First-principles data

## bare TiN(100) slab, Mo(CO)6 adsorbed on a full inhibitor layer of 1-hexyne (bound by BuCCH → C6H9* + ½ H2; 5.6 per nm²), supercell area of 1.78 nm²
rev-vdW-DF2//r²SCAN+rVV10 results
remark: not checked against measurements; its electronic state is in doubt
molecular adsorption energy (negative if bound): -0.28 eV

## amorphous HfO2 with 6.7 OH/nm², Si2H6 adsorbed, supercell area of 1.19 nm²
transition-state theory on ωB97M-V//r²SCAN+rVV10 results
remark: not checked against measurements; one patch of a glass that a learned potential made
Arrhenius desorption activation energy of the intact molecule at 250 °C: 0.56 eV
150 °C rate constant for desorption as the intact molecule, as log10(k/s⁻¹): 8.5
250 °C rate constant for desorption as the intact molecule, as log10(k/s⁻¹): 9.8
350 °C rate constant for desorption as the intact molecule, as log10(k/s⁻¹): 10.6
450 °C rate constant for desorption as the intact molecule, as log10(k/s⁻¹): 11.2

## bare Cu(111), reaction [C4H10O3Si]H* + RuO4 → [C4H10O3Si]ORuO2(OH)* at a full inhibitor layer of butyltrihydroxysilane (bound by Si(nBu)(OH)3 → SiC4H11O3* + ½ H2; 5.4 per nm²), 1.48 nm² cell
optB88-vdW//r²SCAN+rVV10 results
remark: not checked against measurements; the reference layer relaxed to a lower form
ETS − E(separated reactants): 0.81 eV
activation energy Ea referenced to the adsorbed state: 1.31 eV
reaction energy with the products still adsorbed, referenced to the separated reactants: -0.75 eV

## methylated amorphous SiO2 (a model of SiOCH), with 2.8 Si-CH3 and 1.4 OH per nm², reaction O-H* + Mn(EtCp)2 → O-Mn(EtCp)* + EtCpH (Mn(EtCp)2 = bis(ethylcyclopentadienyl)manganese), 1.45 nm² cell
r²SCAN+rVV10 results
remark: this method missed its lab check on barriers; one patch of a glass that a learned potential made; the gas's spin state is unsure; the slab may have a lower form
ETS − E(separated reactants): -0.67 eV

## Ru(0001) (clean surface), reaction [C8H17S]* + Hf(NMe2)4 → NMe2* + [C8H17S]Hf(NMe2)3 (Hf(NMe2)4 = tetrakis(dimethylamido)hafnium) at a full inhibitor layer of 1-octanethiol (bound by OctSH → C8H17S* + ½ H2; 5.7 per nm²), less one molecule per cell,, 1.57 nm² supercell, gas pressure 10 Pa
transition-state theory on rev-vdW-DF2//r²SCAN+rVV10 results
remark: not checked against measurements; from a constrained structure, not a true saddle; the final products' energy is unknown; the reference layer relaxed to a lower form; with estimated vibrations
base-10 logarithm of the per-site net rate in s⁻¹ at 150 °C, assuming no competing reactions: -59.0
base-10 logarithm of the per-site net rate in s⁻¹ at 250 °C, assuming no competing reactions: -49.0
base-10 logarithm of the per-site net rate in s⁻¹ at 350 °C, assuming no competing reactions: -42.2

## (2×1)-O/W(110) with 1/2 ML of O at 3-fold sites, reaction MoO2Cl2 → MoO2Cl* + Cl* at a full inhibitor layer of aniline (bound by aniline → C6H6N* + ½ H2; 3.5 per nm²), less one molecule per cell,, supercell area of 1.70 nm²
r²SCAN+rVV10 results
remark: an unconfirmed saddle
Bader charge of the reacting W atom at the transition state: 0.50 e
Bader charge of the reacting Mo atom at the transition state: 1.88 e
Bader charge of the reacting Cl atom at the transition state: -0.59 e